DFT results

the reactant complex of the gas-phase protolysis Ga(C2H5)(NH2)2 + NH3 → Ga(NH2)3 + C2H6 (singlet) was studied in ωB97X-D3(BJ), where its r(Ga–C) of the scissile bond equals 1.98 Å, its MBO of the Ga–C bond that breaks in the reaction equals 1.01, its r(H–N) of the scissile bond equals 1.01 Å, its MBO of the H–N bond that breaks in the reaction equals 0.97, its d(Ga–N) for the bond formed by the reaction equals 2.17 Å and its Mayer bond order of the Ga–N bond formed in the reaction equals 0.40.